At the r²SCAN molecular dynamics level, the recoil ejection of Se from the surface of ML WSe2 (one run with a 7.022 eV kick on the outermost Se, 3-fold Se-W bonded to the surface, 50° from the outward normal at a random open azimuth, 1.51 nm² surface cell at 0 K) shows a local moment μ_Se (within atomic spheres, t = 21.75 fs) of 0.00 Bohr magnetons, a local moment μ_Se (within atomic spheres, t = 52.2 fs) of 0.27 Bohr magnetons, a local moment μ_Se (within atomic spheres, t = 91.16 fs) of 0.65 Bohr magnetons, a local moment μ_Se (within atomic spheres, t = 127.16 fs) of 0.83 Bohr magnetons, a local moment μ_Se (within atomic spheres, t = 175.16 fs) of 1.00 Bohr magnetons and a local moment μ_Se (within atomic spheres, t = 217.16 fs) of 1.07 Bohr magnetons.
According to r²SCAN+rVV10, perovskite CaTiO3 with 1 Mg for Ti and 1 W for Ti in 8 formula units (lowest arrangement found, stress-free, space group P1) (remark: not checked against measurements) has an average bond length at the Mg sites of 2.042 Å, a length of the shortest bond to any magnesium atom of 2.016 Å, an ECN of Mg of 6, a largest deviation of Mg from its ideal lattice site of 0.01 Å and a largest deviation of O from its ideal lattice site of 0.52 Å.
At the B3LYP-D4/C-PCM level, the aqueous cleavage of the Si-N bond of Si(OSi(OH)3)(OH)2-NHSiH3 (a cluster model of nitride with silica on it) by OH⁻ with N(CH3)4⁺ (associative mechanism, 3 additional explicit waters, preformed etchant complex at 1 mol/L) (remark: this method missed its lab check; ωB97M-V's Si-N barriers are far below those from measured etch rates) shows a Gibbs free energy at 25 °C of the upper point relative to the lower point (points taken from the ωB97M-V barrier) of 68.9 kJ/mol.
At the PBEsol on HSE06 geometries level, the scandium-carbon pair (Sc_{Hf}–C_{O}) in ferroelectric orthorhombic hafnium oxide (charge 0, spin 1/2, on the O site with 3 Hf at a mean 2.10 Å, about C1 symmetry, nucleus: C with 1 O at 1.42 Å, 1 Sc at 2.21 Å and 3 Hf at 2.21 to 2.75 Å, part of the defect and with the most spin) (remark: this charge is never the stable one; the electron may be partly the host's own) shows a ¹³C Fermi contact term a of 31.3 MHz, a ¹³C anisotropic hyperfine parameter b (A∥ = a + 2b) of 50.9 MHz and a net unpaired spin inside the atomic Voronoi polyhedron of 0.564 electrons.
According to r²SCAN on HSE06 geometries, C on O's site next to La on Al's site in alpha-Al2O3 (space group R-3c) (charge -1, spin 1/2, about C1 symmetry, nucleus: O with 4 Al at 1.84 to 2.04 Å, 2.68 Å from the atom with the most spin) (remark: in a test radical the isotropic part was over 25% off the all-electron value) has a ¹⁷O Fermi contact term of -24.7 MHz and an axial component of the ¹⁷O hyperfine tensor, (A∥ − A_iso)/2 of -6.34 MHz.
At the HSE06 ΔSCF on r²SCAN+rVV10 geometries level, a surface Zn atom (bonded to 2 O and F, and to Cl of the adsorbate; 1.2 Å below the adsorbate-free surface's top heavy atom) beside reacted SiH2Cl2 (split into ClFH2Si (with F from the slab, with no bond to the surface) and Cl (on Zn)) on fluorinated wurtzite ZnO(10-10) (F coverage 11.9 nm⁻²) (surface coverage 0.75 nm⁻²) (remark: its lab check passed, but had no case like this; the surface is metastable, as it has a lower form; its calibration, in a metal, may not carry over; other products may be lower) shows a binding energy E_b of the zinc 2p3/2 level with respect to the vacuum level of the surface without adsorbates (calibrated to one measured line) of 1028.46 eV.
At the ωB97M-V/SMD//B3LYP-D4 level, hydrolysis of Si(OH)3-OSi(CH3)3 at the Si-O bond by H2O in water (cluster model of a silylated oxide or low-k film) (model with 3 extra explicit waters, reacting associatively in pure water) (remark: this method missed its lab check) shows a Gibbs free energy of association of the separated reactants into the reactant complex at 25 °C of 12.1 kJ/mol, a Gibbs free energy of the first intermediate (adduct) relative to the separated reactants at 25 °C of 99.0 kJ/mol, a second-intermediate free energy referenced to the free reactants (adduct, 25 °C) of 77.7 kJ/mol and a relative Gibbs energy of the post-reaction complex (25 °C, separated reactants as zero) of 26.6 kJ/mol.
According to DFT-HSE06, the Cl_O defect in amorphous Ga2O3 (at an O site with original Ga–O bond lengths of 1.83, 1.91 and 1.92 Å) (remark: a learned potential made the glass; not checked against measurements; one site in one model; may include the glass's own relaxation) has a Fermi level, counted upwards from the conduction band minimum, at which the ion takes two electrons and parts into a neutral O vacancy and a distant ion (charge +1) of -0.26 eV.
At the rev-vdW-DF2 level, the reaction Al(C2H5)2I* → Al(C2H5)2* + I* on Al/Cu-terminated η2-CuAl(001) (axes b < c < a) (remark: this method puts whole depositions too far uphill) shows a ΔE of reaction with adsorbates at infinite separation of 0.04 eV.
At the TASK level, an O vacancy near the interface of orthorhombic HfO2(100) on amorphous SiO2 (3.0 Å into the orthorhombic HfO2 from interface 2, at a site bonded to 4 Hf) (remark: one site in one model; the same calculation in HSE06 missed its lab check) shows an effective correlation energy U_eff at charge state 0 of 1.38 eV and an effective correlation energy U_eff at charge state -1 of -0.31 eV.
According to harmonic transition-state theory on r²SCAN+rVV10//rev-vdW-DF2, the conversion of Ta(CH3O)4(NH2)* to Ta(CH3OH)(CH3O)3(NH)* on N-terminated ε-TaN(10-11) (remark: the same calculation in rev-vdW-DF2 missed its lab check on barriers) has a log10(k_rev/s⁻¹) at 300 °C of 6.6.
At the DFT-r2SCAN level, GB diffusion of La in the Σ5 (210)[001] symmetric tilt GB of fcc Rh (remark: this method missed its lab check; may depend on the cell's width) shows a migration energy of the La interstitial or interstitialcy along [001] of 1.91 eV and a migration energy of the La interstitial or interstitialcy along [1-20] of 1.91 eV.
According to RPBE//r²SCAN+rVV10, the etch step (*N)SiF3 + HF(g) + H2O(g) → *NH + H2O(g) + SiF4(g) (HF breaking the last Si-N back bond, with H2O as the proton's relay; once the site has reacted with 2 HF) on amorphous Si3N4 with 4.3 F and 4.3 NH per nm² (at the Si that starts bonded to F at 1.57, F at 1.57, F at 1.58 and N at 1.68 Å, whose 1.68 Å bond breaks, 1.16 nm² cell) (remark: r2SCAN+rVV10 missed its lab check on barriers; a higher saddle may lie on the way; its edge-sharing tetrahedra may be unusually reactive; one patch of a glass that a learned potential made; one site of one small amorphous model; the reference surface relaxed to a lower form; the surface is metastable, as it has a lower form) has a barrier height ΔE‡ above the adsorbed pre-reaction complex of 1.44 eV, a relative TS energy (separated reactants = 0) of 0.94 eV, a reverse barrier height measured from the adsorbed product state of 1.74 eV and an overall energy barrier (largest increase from any state to a subsequent one, including desorption) of 1.44 eV.
According to r²SCAN+rVV10 on rev-vdW-DF2 geometries, an ordered monolayer of the alcohol C12H26O (R-OH → RO* + ½ H2, R = dodecyl) on bare Al(111) surface (surface density 4.84 molecules per nm², 1 in each cell) (remark: this kind of calculation missed its lab check; such changes were mostly too negative; a thicker slab binds a little more weakly) has a work function change upon coating of -2.37 eV.
At the rev-vdW-DF2 level, the band of the skeletal bend at N bonded to two C and two Ir (mixed with the rock of CH3 bonded to N; the highest in wavenumber of 3 such; one mode per cell) at the reacting site after the step Hf(NMe2)4 → Hf(NMe2)3* + NMe2* on clean Ir(111) surface (slab model with a cell area of 1.0 nm²) (remark: not checked against measurements; the product may have lower forms) shows an infrared intensity I_⊥ (per cell, field perpendicular to the surface plane) of 0.1 km/mol.
At the DFT-r2SCAN level, SrTiO3 in the cubic Pm-3m structure with 12.5% of the Ti atoms replaced by Zr (2.1×10²¹ cm⁻³) (periodically repeated neutral dopants, lattice constants fixed at the undoped r2SCAN values, no SOC) (remark: not checked against measurements; forms that distort the whole host were lower) shows a dopant scattering strength for electrons 0.09 eV from the band edge at scattering vector 0.80 Å⁻¹, as rms matrix element times cell volume of 77 eV Å³.
According to r²SCAN+rVV10, Sr/W co-substituted Pca2₁ HfO2 (Sr on 3.12% of cation sites, W on 3.12% of cation sites) (zero stress, single Hf30SrWO64 SQS, lowest-energy unconstrained switching path found, 32 f.u. reversed) has a V‡ per cation site of 33.40 Å^3 and a calculated bandgap (at the transition state) of 3.28 eV.
According to DFT-r2SCAN, an O atom (bonded to 1 Ga and 3 Zn; 3.65 Å from the defect) at interstitial H (charge -1; as H on metal; nearest metals Ga at 1.6 Å, In at 2.1 Å, Zn at 2.9 Å, Zn at 3.4 Å and Zn at 3.4 Å) in amorphous indium gallium zinc oxide with an atomic ratio of In:Ga:Zn = 1:2:1 (remark: not checked against measurements; a learned potential made the glass; usually not the lowest form at this charge; includes a lasting rearrangement of the glass; without the cell's charged background, about 0.2 eV higher per unit of positive charge; with the core hole its sign may differ) has an initial-state oxygen 1s core-electron binding energy minus its mean value in the film without defects of -0.37 eV and an O 1s binding energy shift without final-state effects, relative to the same atom in the absence of the defect of -0.34 eV.
According to RPBE//r²SCAN+rVV10, the reaction 1/2 H2(g) → H(surface) on initially bare Ru(10-10), after adsorbing 2.2 H per nm² (0.92 nm² cell) (remark: r2SCAN+rVV10 missed its lab check; its electronic state is in doubt; r2SCAN+rVV10's magnetism here may be an artefact) has an integral reaction energy at this coverage, averaged from zero coverage of -0.42 eV and a mean reaction energy between 1.1 nm⁻² and this coverage of -0.43 eV.
According to DFT-PBEsol, Ge (space group P63/mmc) (hexagonal-diamond structure, in tension along [0001], other stresses relaxed) (remark: not checked against measurements) has an engineering strain at the peak of the tensile stress–strain curve of 17.5 %.
At the optB88-vdW//rev-vdW-DF2 level, the reaction RhCl(CO)2* → Rh(CO)2* + Cl* on Si-terminated MnP-type RhSi(011) (axes b < a < c) precovered with 7.6 I per nm² (1.58 nm² cell) (remark: the same calculation in rev-vdW-DF2 missed its lab check on clean surfaces' barriers; any barrier to entering the layer is left out; the saddle is mainly another motion than the bond's breaking) shows an E_TS relative to the gas-phase reactant of -0.27 eV.
At the ωB97M-V//r²SCAN+rVV10 level, the reaction Mn(PF3)* + PF3(g) → Mn(PF3)2* at a top Mn atom (originally bonded to 5 Cl) on MnCl2 surface with (10-14) orientation (in-plane supercell area: 1.58 nm2) (remark: not checked against measurements; a state may be metastable) shows a ΔE_uptake of the ligand of 0.47 eV.
At the DFT-HSE06 level, silver incorporated on the aluminum sublattice (Ag_{Al}) in ordered Ga0.875Al0.125As (space group F-43m) (chemically ordered alloy) (remark: this charge state isn't settled) shows a r_min(Ag–As), charge state q = +1 of 2.49 Å and an off-centre displacement of the Ag atom at charge +1 of 0.01 Å.
At the DFT-HSE06 level, the vacancy-tin pair (V_{Ga}–Sn_{Ga}) in zinc blende gallium arsenide (space group F-43m) (charge -1, spin 1/2, about C1 symmetry, nucleus: Ga with 4 As at 2.45 to 2.48 Å, 2.45 Å from the atom with the most spin) (remark: probably depends on the cell's size; sensitive to the k-mesh; the isotropic part lacks core polarization) shows a ⁶⁹Ga isotropic hyperfine coupling of -43.6 MHz and a b(⁶⁹Ga) (axial hf term, A∥ = a + 2b) of 3.34 MHz.